Task: estimate the PET-OMat-S (machine-learned potential) result for a neutral native cadmium interstitial in zinc blende CdTe [F-43m, no. 216] (32-atom cell, Cd-rich).
Answer: formation energy 1.45 eV

Q: What does PET-OMAD-S (machine-learned potential) give for a neutral Ga-on-P antisite (next to 1 Al and 3 Ga) in InGaAlP3 [P3m1] (24-atom cell, from the pure elements)?
A: The formation energy is 2.49 eV.

Task: estimate the LDA result for a neutral selenium vacancy in rock salt SnSe (32-atom cell, Se-rich) (remark: doubtful).
Answer: formation energy 2.10 eV

Task: estimate the PET-OMAD-S (machine-learned potential) result for a neutral interstitial hydrogen atom in tetragonal TaWMo [I4mm, no. 107] (27-atom cell, from the pure elements).
Answer: formation energy 0.06 eV

Task: estimate the r2SCAN result for a neutral oxygen vacancy (4-fold site) in antiferrodistortive SrTiO3 (40-atom cell, from the pure elements).
Answer: formation energy 5.74 eV

Task: estimate the PBEsol result for neutral zinc on the cadmium site in trigonal Mg4CdZnO6 [P-3m1, no. 164] (48-atom cell, from the pure elements).
Answer: formation energy -0.59 eV

Q: What does LDA give for neutral gallium on the tellurium site (next to 3 Ga) in trigonal InGa3Te2Se2 [P3m1, no. 156] (32-atom cell, from the pure elements) (remark: doubtful: it includes the strain energy of another functional's geometry)?
A: The formation energy is 2.09 eV.

Task: estimate the revTPSS result for a neutral N interstitial in YB6 [Pm-3m] (28-atom cell, Y-rich) (remark: doubtful: it includes the strain energy of another functional's geometry).
Answer: formation energy 1.45 eV

Task: estimate the MACE-MPA-0+D3(BJ) (machine-learned potential) result for a neutral O vacancy (site 1 of 3) in HfTi3O8 [Immm] (36-atom cell, from the pure elements).
Answer: formation energy 4.98 eV

Task: estimate the MACE-MPA-0 (machine-learned potential) result for neutral lead on the niobium site in A15 Nb3Pb (32-atom cell, Pb-rich).
Answer: formation energy 1.77 eV

Task: estimate the SevenNet-0 (machine-learned potential) result for a neutral oxygen vacancy in calcite-type InBO3 (40-atom cell, from the pure elements).
Answer: formation energy 5.45 eV

Q: What does PBE give for a neutral sulfur vacancy (next to 4 Zn) in tetragonal CdZn2S3 [I-4m2, no. 119] (30-atom cell, from the pure elements) (remark: doubtful: it includes the strain energy of another functional's geometry)?
A: The formation energy is 3.57 eV.

Q: What does PBE give for a neutral oxygen vacancy in spinel ZnGa2O4 [Fd-3m, no. 227] (28-atom cell, from the pure elements) (remark: doubtful: it includes the strain energy of another functional's geometry)?
A: The formation energy is 4.55 eV.

Task: estimate the PBEsol result for neutral lead on the sulfur site in galena (PbS) [Fm-3m, no. 225] (54-atom cell, S-rich) (remark: doubtful).
Answer: formation energy 4.29 eV

Task: estimate the SCAN result for neutral mercury on the selenium site in trigonal Cd2HgSeTe2 [P3m1, no. 156] (24-atom cell, from the pure elements) (remark: doubtful: it includes the strain energy of another functional's geometry).
Answer: formation energy 2.67 eV

Q: What does r2SCAN give for a neutral gallium vacancy (site 3 of 3) in tetragonal Y2CoGa8 [P4/mmm, no. 123] (33-atom cell, from the pure elements) (remark: doubtful: it includes the strain energy of another functional's geometry)?
A: The formation energy is 1.05 eV.